Computed values

HSE06 gives the (11-20) surface plane of K4ZnSb2 (R-3m) (t_film = 8.9 Å) a theoretical band gap of 0.85 eV.